First-principles data

optB88-vdW//rev-vdW-DF2 predicts that atomic C adsorbed on Si-terminated NbSi2(10-12) precovered with 13.7 Si per nm² (1.53 nm² cell) (remark: the same calculation in rev-vdW-DF2 missed its lab check on clean surfaces; the layer has a lower arrangement that the search missed) has a formation energy (against CH4(g) and H2(g)) of 1.58 eV and a change in adsorption energy from the clean surface (positive if weaker) of -0.15 eV.

optB88-vdW//rev-vdW-DF2 gives HCOO adsorbed on F-precovered Ir(211) with 12.8 F atoms per nm² (1.09 nm² cell) (remark: the same calculation in rev-vdW-DF2 missed its lab check on clean surfaces) a formation energy (against H2O(g), CH4(g) and H2(g)) of 1.75 eV and a change in adsorption energy from the clean surface (positive if weaker) of 1.44 eV.

optB88-vdW//rev-vdW-DF2 predicts that SiH3SiH2 on Si-terminated Mo3Si(110) with a preadsorbed CO density of 3.0 × 10¹⁴ cm⁻² (1.35 nm² cell) (remark: the same calculation in rev-vdW-DF2 missed its lab check on clean surfaces; an adsorbate has partly split) has a formation energy (against SiH4(g) and H2(g)) of -1.65 eV and a change in adsorption energy from the clean surface (positive if weaker) of 0.01 eV.

r²SCAN+rVV10//rev-vdW-DF2 predicts that the CH2C/RhAl(110) adsorption system (Al/Rh-terminated, 15.8 Al/nm² preadsorbed) (1.01 nm² cell) (remark: the same calculation in rev-vdW-DF2 missed its lab check on clean surfaces; the surface itself rearranges) has a formation energy (against CH4(g) and H2(g)) of 2.45 eV and a change in adsorption energy from the clean surface (positive if weaker) of -0.47 eV.

rev-vdW-DF2 gives Hf/N-terminated HfN(100) with adsorbed Hf(HBr)(NH2)Br3 (remark: this method missed its lab check) a formation energy (against Hf(s), HBr(g), NH3(g) and H2(g)) of -9.61 eV.

DFT (r2SCAN) predicts that interstitial O near the interface of Hf0.5Zr0.5O2/SiO2 on Si(001) (0.6 Å into the Si from interface 1, the upper (001) face of Si against SiO2, bonded to 2 Si at charge 0, Fermi level at the VBM of Si, against O2 molecules) (remark: one site in one model; the defect moves or rebonds away from this site; not converged with the cell's size; not checked against measurements) has a formation energy (charge 0) of -4.57 eV.

optB88-vdW//rev-vdW-DF2 predicts that CH3O adsorbed on I-precovered Mo(110) with 6.2 I atoms per nm² (1.12 nm² cell) (remark: the same calculation in rev-vdW-DF2 missed its lab check on clean surfaces) has a formation energy (against CH4(g), H2O(g) and H2(g)) of -0.26 eV and a change in adsorption energy from the clean surface (positive if weaker) of 0.38 eV.

rev-vdW-DF2 gives Co/Si-terminated CoSi2(110) with adsorbed CHCHNH (remark: this method missed its lab check) a formation energy (against CH4(g), NH3(g) and H2(g)) of 1.37 eV.

optB88-vdW//rev-vdW-DF2 predicts that HCOO adsorbed on Rh(111) precovered with 1.3 hfac per nm² (1.57 nm² cell, hfac: hexafluoroacetylacetonate) (remark: the same calculation in rev-vdW-DF2 missed its lab check on clean surfaces) has a formation energy (against H2O(g), CH4(g) and H2(g)) of 0.84 eV.

optB88-vdW//rev-vdW-DF2 gives Ru(CH3C(CH)C(CH2)CH3) on the Al/Ru-terminated RuAl(110) surface (remark: the same calculation in rev-vdW-DF2 missed its lab check; some starts fell apart, so it may be short-lived) a formation energy (against Ru(s), CH4(g) and H2(g)) of 5.39 eV.

r²SCAN+rVV10//rev-vdW-DF2 predicts that CCCHCC adsorbate on Al/Cu-terminated θ-phase CuAl2(101) (remark: the same calculation in rev-vdW-DF2 missed its lab check) has a formation energy (against CH4(g) and H2(g)) of 9.31 eV.

optB88-vdW//rev-vdW-DF2 gives Sc(cyclo[CCHCHCHCH]) adsorbed on Al/Sc-terminated Al3Sc(111) precovered with 6.9 Sc per nm² (1.16 nm² cell) (remark: the same calculation in rev-vdW-DF2 missed its lab check on clean surfaces) a formation energy (against Sc(s), CH4(g) and H2(g)) of 3.03 eV and a change in adsorption energy from the clean surface (positive if weaker) of -1.07 eV.